DFT results

r2SCAN+rVV10 run on Cs2Hg2I4Br2·H2O (Pc) finished: nearest-neighbour O–H distance = 0.97 angstrom, nearest-neighbour H–Br distance = 2.58 angstrom, nearest-neighbour Hg–I distance = 2.66 angstrom, nearest-neighbour Hg–Br distance = 2.77 angstrom, nearest-neighbour Cs–O distance = 3.20 angstrom
r2SCAN+rVV10 run on RbNaIn2Br6 (R3) finished: nearest-neighbour In–Br distance = 2.69 angstrom, nearest-neighbour Na–Br distance = 3.06 angstrom, nearest-neighbour Rb–Br distance = 3.32 angstrom